Hf2Ge in I4/mcm, (101) surface, 10.2 Å film | DFT-PBEsol | electron work function 3.6 eV
Pu in Fddd, #70, (010) facet, t_film = 6.9 Å | optB86b-vdW | electron work function 3.4 eV
Hf2NbVN4 in Cm, (010) surface, 6.2 Å film | DFT-HSE06 | electron work function 3.4 eV
Ta5Ga3 in I4/mcm, (100) surface, 10.2 Å film | r2SCAN+SOC | electron work function 4.5 eV
CdSn4Te5 in I4, (110) surface, 20.9 Å film | DFT-PBEsol | electron work function 4.4 eV
TiNi₄Al₅ in P4/mmm, #123, (101) facet, t_film = 11.2 Å | HLE17 | electron work function 4.8 eV
La2Pd6Al, (10-10) film, about 10 Å thick (on the ordered crystal's own axes) | DFT-PBEsol | electron work function 3.4 eV
Ti2VGe2 in P4/mbm, (101) surface, 7.7 Å film | DFT-r2SCAN | electron work function 4.1 eV
La₂RhSn₄ in Amm2, #38, (010) facet, t_film = 11.5 Å | DFT-PBEsol (remark: doubtful: the cell's symmetry or starting geometry may have kept it from a lower structure) | electron work function 3.7 eV
ZrNb₂Mo₂ in Cmcm, #63, (001) facet, t_film = 7.0 Å | DFT-r2SCAN | electron work function 4.6 eV
MoPt₂ in Immm, #71, (001) facet, t_film = 4.1 Å | DFT-r2SCAN | electron work function 5.7 eV
Hf₂Ti₂Se₇Te in Pm, #6, 2D slab, thickness 1 layer | SCAN+rVV10 | electron work function 5.3 eV
WIr2Al, (110) film, about 10 Å thick, with Ag for the outermost Al | DFT-PBEsol | electron work function 5.1 eV
Ru4RhAl5 in P4/m, (110) surface, 9.4 Å film | DFT-r2SCAN | electron work function 4.2 eV
Cu₂HgSiS₄ in I4̄2m, #121, (100) facet, t_film = 10.8 Å | DFT-r2SCAN | electron work function 6.3 eV
BaMgAu2Al2 in P-3m1, (11-20) surface, 4.5 Å film | mBEEF | electron work function 3.7 eV
RhCu₂Al₃ in P4/mmm, #123, (110) facet, t_film = 10.7 Å | DFT-HSE06 | electron work function 4.7 eV
Mg₅Pt₃ in I4/mcm, #140, (101) facet, t_film = 4.7 Å | HISS | electron work function 3.7 eV
Ca₄Sb₂N in I4/mmm, #139, (100) facet, t_film = 7.1 Å | r2SCAN+SOC | electron work function 3.4 eV
IrRh₂ in I4₁/amd, #141, (001) facet, t_film = 11.4 Å | DFT-r2SCAN | electron work function 5.4 eV
VSn2, (0001) film, about 7 Å thick, with Ge for the outermost Sn | HSE12s (remark: doubtful: the run may have ended in a false, metastable or unconverged electronic or spin state) | electron work function 4.3 eV
Hf₂WIrO₈ in Cmm2, #35, (010) facet, t_film = 10.2 Å | r2SCAN-L | electron work function 4.5 eV
ZrIrP in Pnma, (100) surface, 13.0 Å film | GAM | electron work function 4.4 eV
Pd₃Sn in I4/mmm, #139, (100) facet, t_film = 8.1 Å | DFT-r2SCAN | electron work function 4.6 eV
B2 FeSi, (110) facet, t_film = 17.4 Å | HISS | electron work function 4.8 eV
PtZn₃ in I4/mmm, #139, (100) facet, t_film = 5.7 Å | DFT-HSE06 | electron work function 4.3 eV
WSi₂C₃, film, in (010) orientation,, ~14 Å thick, indexed on the ordered crystal's axes, outermost C replaced by Ge | vdW-DF3-opt1 | electron work function 4.6 eV
Cu2AlTeSe2 in Cmc21, (110) surface, 11.9 Å film | DFT-r2SCAN | electron work function 5.4 eV
Ti6CoSe2 in P-62m, (10-10) surface, 5.9 Å film | DFT-r2SCAN | electron work function 3.8 eV
ScPtGaAl, (110) film, about 12 Å thick (on the ordered crystal's own axes), with Ti for the outermost Sc | DFT-PBEsol | electron work function 3.9 eV
La4GaSb in C2/c, (100) surface, 4.1 Å film | r2SCAN+SOC | electron work function 2.8 eV
TiVRhGa in F-43m, (110) surface, 8.6 Å film | DFT-r2SCAN | electron work function 4.4 eV